Calculated properties

Ru3Si7 (Im-3m), (211) surface by r2SCAN → work function 4.7 eV
TlAs (C2/m), (100) surface by r2SCAN → work function 3.3 eV
Cd1 Ni2 Sc6 (101) (Immm, orthorhombic), non-spin-polarized by r2SCAN → work function 3.6 eV
Co7 Fe3 (310) (C2/m, monoclinic) by r2SCAN+rVV10 → work function 4.5 eV
MnRhGe4 (I4/mcm), (110) surface by r2SCAN → work function 4.8 eV
Cr1 Fe11 Si4 (10-11) (R-3m, rhombohedral) by r2SCAN → work function 4.2 eV
rhombohedral Ni₃S₂ (10-14), non-spin-polarized by r2SCAN → work function 5.2 eV
Pt8 Ti1 (110) (I4/mmm, tetragonal) by r2SCAN → work function 5.4 eV